DFT results

compound & symmetry & case & theory & remark & result \\
\hline
ordered PdGa$_{0.25}$Al$_{0.75}$ & R3, rhombohedral & neutral gallium-on-palladium antisite (13-fold site), 32-site supercell, all Δμ = 0 relative to the elemental phases & DFT-r2SCAN & doubtful & defect formation energy 1.58 eV \\
ordered Ba$_{0.5}$Ca$_{0.5}$(101) surface & P4/nmm, tetragonal & film thickness 8.3 Å & DFT-HSE06 & doubtful: it includes the strain energy of another functional's geometry & surface energy 0.42 J/m² \\